DFT results

[r²SCAN+rVV10 with HSE06 band edges] F-43m ZnTe(110) on P42/nmc ZrO2(100), fit 3: valence band step from ZrO2 to ZnTe = 2.88 eV, conduction band step from ZrO2 to ZnTe = -0.778 eV
[r²SCAN+rVV10] FePt (001)/YOF (0001) stack: shortest nearest-neighbor distance across the interface = 2.16 Å, interfacial dipole energy = 1.17 eV
[r²SCAN] O3Tl2Zr in P2_1/m: volume per atom = 19.9 A^3/atom
[r²SCAN+rVV10] P4/mbm Nb3B2(110) on Cmc21 Bi2SiO5(110): shortest nearest-neighbor distance across the interface = 1.99 Å, interfacial dipole energy = 1.86 eV
[r²SCAN+rVV10] SiTe2 (01-11)/TiO2 (100) (P4_2/mnm) stack: shortest nearest-neighbor distance across the interface = 1.65 Å, interfacial dipole energy = -0.300 eV
[r²SCAN+rVV10] Fm-3m Ag(100) on Fd-3m CoAl2O4(100) (remark: this method failed a lab check: work of separation): work of separation W_sep = 1.07 J/m²
[r²SCAN+rVV10] ZrS2 (0001)/Cu2CdSiTe4 (001) stack: work of separation W_sep = 0.379 J/m², shortest nearest-neighbor distance across the interface = 2.27 Å, interfacial dipole energy = 0.874 eV
[r²SCAN] Pd9Sc2Ta in P4/mmm: total magnetic moment per atom = 0.00 μ_B/atom
[r²SCAN] Ni on top of Ge (110): γ_int = 0.346 J/m²
[r²SCAN+rVV10 with HSE06 band edges] Fm-3m Co2FeGa(110) on Pnma PrScO3(001), fit 2 (remark: this method failed a lab check: a barrier's change between two metals on one substrate; 4f levels left out): electron injection barrier = 2.58 eV, hole injection barrier = 3.48 eV
[r²SCAN+rVV10] HfN (100)/Sr3Ti2O7 (001) stack: shortest nearest-neighbor distance across the interface = 1.97 Å, interfacial dipole energy = 1.41 eV
[r²SCAN+rVV10 with HSE06 band edges] AuSn4 (010)/YNiSb (110) interface, lattice match 2 (remark: this method failed a lab check: a barrier's change between two metals on one substrate): electron injection barrier = 0.240 eV, hole injection barrier = 0.161 eV
[HSE06 + spin-orbit coupling] InP/In0.625Al0.375As0.4375P0.5625 heterojunction grown on InP(001): conduction band step from InP to In0.625Al0.375As0.4375P0.5625 = 0.285 eV, valence band step from In0.625Al0.375As0.4375P0.5625 to InP = -0.0410 eV, calculated band gap Eg of InP = 1.38 eV, calculated band gap Eg of In0.625Al0.375As0.4375P0.5625 = 1.63 eV
[r²SCAN] amorphous SiO2/BiIn interface (remark: a learned potential made the glass): WF_eff = 4.07 eV, work function of the separated electrode = 4.05 eV, unrelaxed work of separation = 0.114 J/m²
[r²SCAN+rVV10] Ni3S2 (01-12)/Ba3In2O6 (001) stack, lattice match 2 (remark: this method failed a lab check: work of separation): work of separation W_sep = 1.18 J/m²
[r²SCAN+rVV10] Pt3Ge (101)/tetragonal MoO2 (100) stack: work of separation W_sep = 1.46 J/m², shortest nearest-neighbor distance across the interface = 1.83 Å, contact potential difference = -0.880 eV